## rhombohedral YOF, N_F center
DD-RSH-CAM results
remark: the host's gap may be too wide
(2+/3+) triple donor level above the valence band: 2.91 eV
(2+/3+) triple donor level below the conduction band: 5.61 eV
(+/2+) double donor level above the valence band: 3.48 eV
(+/2+) double donor level below the conduction band: 5.04 eV
(−/+) transition level above the valence band: 4.22 eV
(−/+) transition level below the conduction band: 4.30 eV

## magnesium oxide (MgO) (space group Fm-3m, No. 225), F_O-N_O pair, most favourable atomic arrangement for each defect charge
HSE06 results
remark: not checked against measurements
(0/+) donor level above the valence band: 1.99 eV
∂(ε(+1/0) − E_VBM)/∂P: 2 meV/GPa
rate of change with pressure of E_C − E_T for the (+1/0) level: 63 meV/GPa

## fluorite CaF2, P_Ca center
G0W0 from r²SCAN + r²SCAN relaxation energies results
remark: the host's gap may be too narrow; not converged with the cell's size; not checked against measurements
(0/+) donor level above the valence band: 7.27 eV
(−/0) acceptor level above the valence band: 7.67 eV
(2−/−) double acceptor level above the valence band: 8.47 eV

## Ni interstitial in hydrogenated amorphous silicon carbonitride (a-SiCN:H, 39 at.% H), mean over the most stable site of each cell
DD-PBE0 on r²SCAN geometries results
remark: not checked against measurements; the glass is a bond-switching model; this method may prefer other sites
(+/2+) double donor level above the valence band: 1.25 eV
(−/0) acceptor level above the valence band: 3.69 eV

## A-La2O3, Pd_La center
r²SCAN with HSE06 band edges results
remark: less sure for a partly filled d or f shell; r2SCAN misplaces the host's 4f levels; a charge may not be stable; the host's gap may be too narrow
(2+/3+) triple donor level above the valence band: 0.82 eV
(2+/3+) triple donor level below the conduction band: 4.46 eV
(+/2+) double donor level above the valence band: 0.85 eV
(+/2+) double donor level below the conduction band: 4.43 eV

## an adatom of W on free-standing monolayer WSe2 (2H) under 2% biaxial tension
r²SCAN+rVV10 with spin–orbit coupling results
remark: the same atoms are lower as another defect; such values missed their lab check
(0/+) donor level above the valence band: -0.02 eV
(0/+) donor level below the conduction band: 1.19 eV
(+1/0) transition level referenced to vacuum: -5.19 eV
(−/0) acceptor level above the valence band: 1.06 eV
(−/0) acceptor level below the conduction band: 0.10 eV
(0/-1) transition level referenced to vacuum: -4.11 eV

## α-GaN, Pd_Ga center, most favourable atomic arrangement for each defect charge
DD-r²SCAN results
remark: not checked against measurements
(−/0) acceptor level above the valence band: 2.31 eV
∂(ε(0/-1) − E_VBM)/∂P: 8 meV/GPa
rate of change with pressure of E_C − E_T for the (0/-1) level: 29 meV/GPa

## an extra Ga atom in borosilicate glass with four B to 15 Si, mean over cells' lowest sites
PBEsol on r²SCAN geometries results
remark: not checked against measurements; the glass is a bond-switching model
(0/+) donor level above the valence band: 4.31 eV

## rhombohedral BaTiO3, Fe_Ba center
HSE06 results
remark: less sure for a partly filled d or f shell; the host's gap is unsure; this method missed its lab check
(+/2+) double donor level above the valence band: 1.12 eV
(+/2+) double donor level below the conduction band: 3.17 eV
(0/+) donor level above the valence band: 2.21 eV
(0/+) donor level below the conduction band: 2.08 eV

## quartz (SiO2) (space group P3_221, No. 154), Re_Si center, total spin moment of 2 μB in the +1 charge state and 1 μB in the 0 charge state
HSE06 results
(0/+) donor level above the valence band: 3.85 eV
(0/+) donor level below the conduction band: 3.97 eV

## γ-InSe (space group R3m), interstitial H
DD-RSH-CAM results
remark: a lower state may be missing; this method missed its lab check
(−/+) transition level above the valence band: 0.93 eV
(−/+) transition level below the conduction band: 0.52 eV

## zinc-blende ZnSe (space group F-43m), interstitial Mo
DD-RSH-CAM results
remark: a lower state may be missing; less sure for a partly filled d or f shell; this method missed its lab check
(2+/3+) triple donor level above the valence band: 0.91 eV
(2+/3+) triple donor level below the conduction band: 2.17 eV
(+/2+) double donor level above the valence band: 1.73 eV
(+/2+) double donor level below the conduction band: 1.35 eV
(0/+) donor level above the valence band: 2.58 eV
(0/+) donor level below the conduction band: 0.50 eV

## 3C-SiC (space group F-43m, No. 216), C_i center, most favourable atomic arrangement for each defect charge
r2SCAN results
remark: the spin is unsure; not checked against measurements
(0/+) donor level above the valence band: 1.29 eV
∂(ε(+1/0) − E_VBM)/∂P: 7 meV/GPa
rate of change with pressure of E_C − E_T for the (+1/0) level: -10 meV/GPa

## Re_Zr in free-standing monolayer 1T-ZrS2
r²SCAN+rVV10 with spin–orbit coupling results
remark: such values missed their lab check
(−/0) acceptor level above the valence band: 1.48 eV
(−/0) acceptor level below the conduction band: 0.01 eV
(0/-1) transition level referenced to vacuum: -5.28 eV
(2−/−) double acceptor level above the valence band: 1.86 eV
(2−/−) double acceptor level below the conduction band: -0.36 eV
(-1/-2) transition level referenced to vacuum: -4.90 eV

## cubic SrTiO3 (space group Pm-3m), Fe on Ti's site
HSE06 results
remark: less sure for a partly filled d or f shell; the carriers may be the host's own; a charge may not be stable; the host's gap is unsure; this method missed its lab check
(+/2+) double donor level above the valence band: 0.34 eV
(+/2+) double donor level below the conduction band: 2.99 eV

## α-quartz GeO2, Mo_i center
DD-RSH-CAM results
remark: a lower state may be missing; less sure for a partly filled d or f shell; the host's gap may be too wide; this method missed its lab check
(0/+) donor level above the valence band: 5.67 eV
(0/+) donor level below the conduction band: 2.99 eV
(2−/0) transition level above the valence band: 6.88 eV
(2−/0) transition level below the conduction band: 1.78 eV

## bixbyite In2O3 (space group Ia-3), vacancy of O next to interstitial H, net spin 1 μB at charge +2 and 0 μB at charge +1, in a metastable form at charge +1
DD-r²SCAN results
remark: one charge is never the lowest (negative U); the pair isn't bound at some charges
(+/2+) double donor level above the valence band: 2.98 eV
(+/2+) double donor level below the conduction band: 0.54 eV

## diamond cubic Si (space group Fd-3m, No. 227), Au_Si center, total spin moment of 1 μB in the 0 charge state and 0 μB in the -1 charge state
HSE06 results
remark: the spin is unsure
(−/0) acceptor level above the valence band: 0.61 eV
(−/0) acceptor level below the conduction band: 0.53 eV
expt.: Si (Fd-3m): defect level above the valence band = 0.58 eV (for Au, 300 K, acceptor), defect level below the conduction band = 0.549 eV (for Au, acceptor, electron emission enthalpy, mean of nine samples, DLTS and capacitance transients)

## rhombohedral Sb2Te3 (space group R-3m), I on Te's site, on the 6c site with 3 Sb neighbours at a mean 3.00 Å
DD-RSH-CAM + a hydrogenic model with r²SCAN's band mass results
remark: an unsure finite-size correction; spin-orbit coupling matters here, and is left out; this method missed its lab check
(0/+) donor level above the valence band: 0.28 eV
(0/+) donor level below the conduction band: 0.00 eV

## Tl interstitial in carbon-doped oxide (SiCOH) with CH3:Si = 2:3, mean over the most stable site of each cell
DD-PBE0 on r²SCAN geometries results
remark: not checked against measurements; the glass is a bond-switching model
(0/+) donor level above the valence band: 7.04 eV

## 2H-MoS2, Sn_S center
r²SCAN+rVV10 with HSE06 band edges results
(0/+) donor level above the valence band: 0.15 eV
(0/+) donor level below the conduction band: 1.33 eV
(−/0) acceptor level above the valence band: 0.69 eV
(−/0) acceptor level below the conduction band: 0.79 eV
(2−/−) double acceptor level above the valence band: 1.05 eV
(2−/−) double acceptor level below the conduction band: 0.42 eV

## HfO2 (space group Pca21), F on O's site next to Si on Hf's site, in its lowest form at each charge
HSE06 results
remark: its two charges lie on unlike sites or axes; not checked against measurements
(−/+) transition level above the valence band: 5.01 eV
∂(ε(+1/-1) − E_VBM)/∂P: 15 meV/GPa
rate of change with pressure of E_C − E_T for the (+1/-1) level: -6 meV/GPa

## HfSiO4 (space group I41/amd), B on O's site
HSE06 results
remark: an unsure finite-size correction; the host's gap may be too narrow
(3+/5+) transition level above the valence band: 2.75 eV
(3+/5+) transition level below the conduction band: 4.46 eV

## tetragonal perovskite PbTiO3, Zn_Pb center
r²SCAN with HSE06 band edges + a polaron self-interaction correction results
remark: may be too deep; the host's gap is unsure
(0/+) donor level above the valence band: 0.14 eV
(0/+) donor level below the conduction band: 2.92 eV